We ran DFT (r2SCAN) on Ga$_2$InAsNSb in P1 and found that its DOS within ~0.4 eV of E$_F$ is 0.059 states/eV per atom and its energy relative to the composition-weighted average of InGa$_2$As$_2$Sb and InGa$_2$N$_2$Sb in their Cm forms is 11.07 meV per atom.
We ran DFT (LDA) on V$_2$NbTa$_2$ in Amm2 and found that its DOS within ~0.4 eV of E$_F$ is 1.506 states/eV per atom.
We ran BEEF-vdW on IrCo$_3$La$_4$Ge$_4$ in I$\bar{4}$2m and found that its DOS within ~0.4 eV of E$_F$ is 0.756 states/eV per atom, its spin polarization near E$_F$ is 11.23 % and its highest spin moment of any atom is 0.686 μ_B.
We ran DFT (PBEsol) on TiHfGeSi$_3$ in C2 and found that its DOS within ~0.4 eV of E$_F$ is 0.341 states/eV per atom.
When ZnCuLa$_2$Si$_2$ in Amm2 is calculated with DFT (r2SCAN), the DOS within ~0.4 eV of E$_F$ is 0.608 states/eV per atom.
When Sn$_2$MoHfS$_8$ in C2/m (at p = 2 GPa) is calculated with AM05, the DOS within ~0.4 eV of E$_F$ is 0.451 states/eV per atom.
We ran r2SCAN+rVV10 on CrS2 in Pa-3 and found that its DOS within ~0.4 eV of E$_F$ is 0.139 states/eV per atom, its spin polarization near E$_F$ is 15.43 % and its highest spin moment of any atom is 2.632 μ_B.
When 1T-NbTe$_2$ in P$\bar{3}$m1 is calculated with DFT (LDA), the DOS within ~0.4 eV of E$_F$ is 0.623 states/eV per atom.
When Al$_3$Rh$_2$Ta in P4/mmm is calculated with DFT (PBEsol), the DOS within ~0.4 eV of E$_F$ is 0.354 states/eV per atom and the maximum phonon frequency at Γ (simulation cell) is 398.7 cm^-1.
We ran HISS on AuAgRh$_4$La$_4$ in C2/m and found that its DOS within ~0.4 eV of E$_F$ is 0.428 states/eV per atom and its energy relative to the composition-weighted average of La$_2$Rh$_2$Au and La$_2$Rh$_2$Ag in their Cmmm forms is 1.485 meV per atom.
When HfTi2Zr6Ag3 in Cmmm is calculated with DFT (PBEsol), the DOS within ~0.4 eV of E$_F$ is 0.861 states/eV per atom, the G$_{Hill}$ is 44.61 GPa, the polycrystalline Young's modulus (Hill) is 118.2 GPa, the maximum phonon frequency at Γ (simulation cell) is 229.2 cm^-1, the energy relative to the composition-weighted average of HfZr$_2$Ag and TiZr$_2$Ag in their P4/mmm forms is 5.301 meV per atom and the ν$_H$ is 0.324.
When W$_3$CrSb$_8$ in P422 is calculated with PBEsol+SOC (remark: not the ground state), the DOS within ~0.4 eV of E$_F$ is 0.702 states/eV per atom, the highest spin moment of any atom is 2.785 μ_B and the highest atom-resolved orbital moment m$_L$ in absolute value is 0.021 μ_B.